Compound, Symmetry, Case, Method, Remark, Result
non-crystalline In-Zn oxide of metal composition In:Zn = 2:1, -, "Zn atom (bonded to 4 O at 1.89 to 2.01 Å), non-defective cell, melt-quench realization 5", r2SCAN with semicore states, such values missed their lab check; a learned potential made the glass, nuclear quadrupole coupling constant C_Q of ⁶⁷Zn 21.3 MHz
reaction Ni(Me-amd)2* + H* → Ni(Me-amd)* + HMe-amd* on Al/Ni-terminated NiAl(110) precovered with 11.0 H per nm², -, "1.64 nm² cell, HMe-amd: N,N'-dimethylacetamidine, Me-amd: N,N'-dimethylacetamidinate", RPBE//rev-vdW-DF2, "the barrier may be far too high, as the path may not begin at the reactant's lowest pose; the surface itself rearranges; the layer rearranges into a higher form than its reference, and a lower one may exist; the path's real top is probably higher; the barrier may be too low, as DFT didn't follow the whole path; a lower path may have been missed; only an estimate, as no saddle converged", reaction barrier referenced to the separately adsorbed reactants 2.01 eV
formation of Al(N(CH₃)₂)2(SiH₃) and SiH₃N(CH₃)₂ from Al(N(CH₃)₂)3 and Si₂H₆ in the gas phase, -, -, r2SCAN-D4//ωB97X-D3(BJ), not checked against measurements, ΔH_rxn at 298 K 29.7 kJ mol⁻¹
"NH₄⁺-assisted hydrolysis of the Si-O bond in Si(OSiH₃)₃-OH, a cluster model of SiO₂, in aqueous solution", -, "microsolvated by 3 extra waters, 1 mol/L etchant, associative route", ωB97M-V/SMD//B3LYP-D4, this method missed its lab check, "ΔG(separated reactants → reactant complex) at 25 °C 27.0 kJ mol⁻¹; G_rel of the 1st TS (Si–O formation with 2-fold H transfer, 25 °C, separated reactants as reference) 91.8 kJ mol⁻¹; G_rel of the intermediate (adduct, 25 °C, separated reactants as reference) 87.7 kJ mol⁻¹; ΔG of the product complex vs. separated reactants (25 °C) 26.2 kJ mol⁻¹"
"Si(111), with one H on each top Si atom", -, "etch step (*Si)SiF3 + HF(g) + NH3(g) → *SiH + NH3(g) + SiF4(g) (HF breaking the last Si-Si back bond, with NH3 as the proton's relay; once the site has reacted with 2 HF), 1.15 nm² cell", RPBE//r2SCAN+rVV10, r2SCAN+rVV10 missed its lab check on barriers, "Ea,rev (from an intermediate) 2.02 eV"
the third transition state in the aqueous cleavage of the Si-N bond of Si(NH2)2(OH)-NH2 (a cluster model of silicon nitride) by H3PO4 with H3O⁺, -, "3 further explicit waters, etchant at 1 mol/L, its parts already together, associative path; at this point: Si-O forms", B3LYP-D4/C-PCM, -, Si(central)–N(leaving) bond length 1.886 Å; magnitude of the unstable-mode frequency 76 cm-1; bond-forming Si–O distance 3.033 Å; angle between the forming bond and the leaving-group bond 64 °
ZnSe (zinc selenide), -, "hydrogen replacing selenium, charge state +1, H relaxed off-center", r2SCAN, -, d(H–Zn) for the 2 closest Zn neighboring H or its starting site 1.78 Å; H–Zn bond-stretching force constant k (2 closest Zn among the neighbours of H and of its original site) 1.8 eV/Å²; hydrogen–zinc separation for the 3rd to 4th closest Zn atoms in the combined coordination environment of H and its starting site 3.60 Å; longitudinal spring constant between hydrogen and its 3rd through 4th nearest zinc atoms among the neighbors of its relaxed and initial positions -0.1 eV/Å²
one nitrogen atom introduced into the amorphous Ru₅₀Ta₅₀ structure, -, "one cell, deepest site, nearby atoms: Ta (2.06, 2.07, 2.10, 2.16, 2.19 Å), ZPE omitted", RPBE on rescaled r2SCAN geometries, "not checked against measurements; a most stable site has a host atom moved to another place, and a lower one may have been missed; a learned potential made the glass", lowest site solution energy per atom referenced to gaseous N₂ -1.50 eV
bare Al(111) substrate, -, "ordered monolayer of the alkyne C8H6 (R-C≡CH → RCC* + ½ H2, R = phenyl), packing density 4.84 molecules/nm², 2 per supercell", rev-vdW-DF2, -, average number of bonds to the surface 2 per molecule; mean molecule–substrate carbon–aluminum bond distance 2.10 Å
"Ge(100)-(2×1), with one H on each dimer atom", -, "etch step (*Ge)2(*GeH)GeCl + HF(g) → (*Ge)2GeClF + *GeH2 (HF breaking the Ge-Ge dimer bond), 1.28 nm² cell", r2SCAN+rVV10, -, "ΔE_ZPE, adsorbed reactant to TS -0.08 eV; ZPE correction to the transition-state energy relative to the separated reactants -0.02 eV; ZPE correction to E_ads (before reaction) 0.06 eV; ZPE(product) − ZPE(separated reactants) 0.01 eV"
rutile (titanium dioxide), -, "palladium replacing titanium, charge -2, spin 1, about D2h symmetry, nucleus: Ti with 6 O at 1.86 to 2.03 Å, 3.53 Å from the atom with the most spin, mean of 4 alike", HSE06, "hardly checked against measurements for such a metal; much of the isotropic part may be the PAW potential's error; the orbital term is left out, and may be large", ⁴⁷Ti isotropic hyperfine coupling constant 0.45 MHz
"thermal ALD of CuAl on Al/Cu-terminated η2-CuAl(001) (axes b < c < a) from Cu(hfac)(vtms), then AlCl3, then H2", -, "doses: 10 Pa for 2 s then 100 Pa for 10 s then 100 Pa for 10 s, with 5 s purges, hfac: hexafluoroacetylacetonate, vtms: vinyltrimethylsilane, SiC5H12", a mean-field microkinetic model on r2SCAN+rVV10//rev-vdW-DF2 (worse than guessing on published processes), "this model missed its lab check; the precursor already loosens a ligand as it lands; the model has no sink for the precursor's carbon, so any that stays limits growth; saturation is unsure, as dense layers rebuild the surface; no growth of CuAl, with solid Al2O3 favoured; that may be false, as this functional puts deposition too far uphill; not yet steady", net growth per cycle (GPC) of Al at 400 °C 0.00 atoms/nm²; net growth per cycle (GPC) of Cu at 400 °C 0.00 atoms/nm²
cyclo[CH2CH2CH2CH2CH] adsorbed on Rh(100), -, -, rev-vdW-DF2, "some starts fell apart, so it may be short-lived", smallest bond length between C of the adsorbate and Rh of the surface 2.10 Å; smallest bond length between H of the adsorbate and Rh of the surface 1.97 Å; longest C-C bond length in the adsorbate 1.55 Å; C–H bond distance in the adsorbate 1.14 Å
HCOOH* → HCOO* + H* on ethylbenzene-precovered Ru(101̄5) (1.8 molecules/nm²), -, "1.69 nm² cell, PhEt: ethylbenzene", harmonic transition-state theory on rev-vdW-DF2, this method missed its lab check on clean surfaces' barriers; any barrier to entering the layer is left out, "log10 of the reactive sticking coefficient at 300 °C, neglecting site blocking by the layer 0.0"
hexagonal WC (tungsten carbide), P6̄m2, "WC-type structure, under hydrostatic tension", r2SCAN, -, relative volume change at 0.8% mean linear strain 2.4 %; relative volume change at 2% mean linear strain 6.1 %; relative volume change at 4% mean linear strain 12.5 %; relative volume change at 6% mean linear strain 19.1 %; relative volume change at 8% mean linear strain 26.0 %; relative volume change at 10% mean linear strain 33.1 %
single-layer CuAlP₂Se₆ with the CuInP₂S₆ structure, -, "in a form with the mobile ion in the middle plane, moved towards the other metal, on the polar form's lattice", r2SCAN, not checked against measurements, total energy minus that of the polar form 103.41 meV per 10-atom cell
amorphous InGaZnO4 (cooled at 270 K/ps), -, "In atom (neighbours O at 2.07, 2.12, 2.17, 2.18 and 2.20 Å; nearest metal In at 3.29 Å; 6.44 Å from the defect) at an O vacancy holding one H (charge 0; as H on metal; the missing O was bonded to 2 In and 1 Zn; nearest metals In at 2.0 Å, Zn at 2.1 Å, In at 2.6 Å, Ga at 3.2 Å and Ga at 3.3 Å)", r2SCAN, not checked against measurements; a learned potential made the glass; it may ionize in a larger cell; this method's Ga and In couplings were 30 to 70% too small in two measured radicals; the isotropic part lacks core polarization; this form is never the stable one in HSE06, isotropic hyperfine interaction with the indium-115 nucleus 266 MHz; principal ¹¹⁵In hyperfine coupling constant of least magnitude 263 MHz; ¹¹⁵In HFCC (intermediate-magnitude principal component) 263 MHz; principal value of A(¹¹⁵In) with the largest magnitude 271 MHz
"(Ti_Mg)_1(Li_Mg)_2 in rock-salt MgO, 16-f.u. cell", -, "most stable ordering identified (I4/mmm), optimized at zero stress", r2SCAN+rVV10, not checked against measurements, average bond length at the Li sites 2.142 Å; smallest nearest-neighbor distance around Li 2.078 Å; ECN of Li 5.8; maximum Li displacement from the ideal position 0.00 Å; average bond length at the Mg sites 2.087 Å; smallest nearest-neighbor distance around Mg 2.023 Å
non-crystalline Ga-Zn oxide of metal composition Ga:Zn = 1:2, -, O vacancy holding one H (charge +1), r2SCAN, "not checked against measurements; a learned potential made the glass; without the cell's charged background, about 0.2 eV higher per unit of positive charge; with the core hole its sign may differ; some sites include a lasting rearrangement of the glass", "initial-state O 1s ⟨EB(with defect) − EB(without defect)⟩ over the same O atoms within 4 Å of the defect (average of 21 sites) 0.08 eV; initial-state O 1s binding energy shift (averaged over O atoms within 4 Å of the defect, relative to the same atoms in the defect-free structure, minimum of 21 sites) -0.22 eV; initial-state O 1s binding energy shift (averaged over O atoms within 4 Å of the defect, relative to the same atoms in the defect-free structure, maximum of 21 sites) 0.25 eV"
gaseous P(SiH3)3, -, name: tris(silyl)phosphine, binary-encounter-Bethe (BEB) theory on G0W0 levels//ωB97X-D3(BJ), not checked against measurements, total ionization cross section at an incident electron energy of 70 eV 17.8 Å²; total ionization cross section at an incident electron energy of 100 eV 16.3 Å²; total ionization cross section at an incident electron energy of 200 eV 11.9 Å²; total ionization cross section at an incident electron energy of 500 eV 6.51 Å²; total ionization cross section at an incident electron energy of 1000 eV 3.83 Å²
amorphous In-Zn oxide (In:Zn = 1:5), -, "H atom (of a hydroxyl; nearest O at 1.014 and 1.55 Å; its O has Zn at 1.94 Å (which has 4 O), Zn at 1.97 Å (4 O), Zn at 2.40 Å (4 O)) at interstitial H (charge +1; as a hydroxyl; nearest metals Zn at 2.3 Å, Zn at 2.4 Å, Zn at 2.5 Å, Zn at 2.6 Å and Zn at 3.1 Å)", LAK on r2SCAN geometries, "such values missed their lab check, which had only other elements; a learned potential made the glass", ²H quadrupolar coupling constant (C_Q) 0.156 MHz; EFG asymmetry parameter η 0.08
cubic indium(III) oxide, -, "nitrogen replacing oxygen adjacent to zinc replacing indium, charge +3, spin 1/2, on the In site with 6 O at a mean 2.19 Å, about C1 symmetry, nucleus: In with 6 O at 2.11 to 2.29 Å, 3.1 Å from the atom with the most spin", HSE06, -, ¹¹⁵In nuclear quadrupole coupling constant 204 MHz; EFG asymmetry parameter η 0.35; spin-up minus spin-down electron count in the atom's Voronoi cell 0.007 electrons; PAW-sphere s spin population of the atom 0.003 electrons; atomic p spin population ρp (PAW sphere) 0.004 electrons; Nd↑ − Nd↓ in the atom's PAW sphere 0.003 electrons
gaseous W(CO)4(PF3), -, name: tetracarbonyl(trifluorophosphine)tungsten, G0W0@ωB97X-D3(BJ)//ωB97X-D3(BJ), not checked against measurements, "ionization energy of occupied level 1, counted from the highest, degenerate levels grouped 8.3 eV; ionization energy of occupied level 2, counted from the highest, degenerate levels grouped 8.5 eV; ionization energy of occupied level 3, counted from the highest, degenerate levels grouped 12.7 eV; ionization energy of occupied level 4, counted from the highest, degenerate levels grouped 14.2 eV; ionization energy of occupied level 5, counted from the highest, degenerate levels grouped 14.7 eV; ionization energy of occupied level 6, counted from the highest, degenerate levels grouped 15.0 eV"
antiferrodistortive STO, -, "lanthanum replacing strontium adjacent to a missing oxygen atom, charge +3, on the O site with 2 Ti at 1.96 Å and 4 Sr at 2.67 to 2.85 Å, atom: O with 2 Ti at 1.93 to 2.05 Å, 1 La at 2.63 Å and 3 Sr at 2.64 to 3.02 Å, 2.6 Å from the defect", r2SCAN ΔSCF, such values missed their lab check, O 1s XPS chemical shift vs. the equivalent site in the defect-free crystal 0.14 eV; O 1s core-level binding energy shift relative to the average over O sites in the perfect crystal 0.13 eV; initial-state O 1s binding-energy shift with respect to the corresponding site in the pristine crystal 0.16 eV; screening contribution to the O 1s binding-energy shift with respect to the corresponding site in the pristine crystal -0.02 eV